First-principles data

formula, symmetry, method, formation energy [eV/atom], experiment
GdTeBr, Pmmn, r2SCAN+D3, -1.84, -
FeGe2AsO8, Cmmm, r2SCAN+U, -1.69, -
sodium gold tantalum selenide (NaAu2TaSe4), P-42m, r2SCAN, -0.62, -
cesium potassium lead fluoride (CsKPb2F6), Fm-3m, PBE, -2.47, -
(H3O)Cl3·H2O, Cm, r2SCAN, -0.75, -
iridium vanadium oxide (IrVO4), Pnc2, r2SCAN+rVV10, -1.81, -
SOCl2, P-1, r2SCAN+D4, -0.68, -
cesium indium tin sulfide (CsInSnS4), P-1, PBE, -0.75, -
WN2Cl4, I4/m, r2SCAN+U+rVV10, -0.62, -
MnCl2·2H2O, C2/m, r2SCAN+U+rVV10, -1.29, formation enthalpy -261 kcal/mol for MnCl2(H2O)2 (298 K)
RbBOF2, Pnma, r2SCAN, -2.96, -
calcium nickel silicide (Ca3Ni4Si8), I4/mmm, PBE, -0.46, -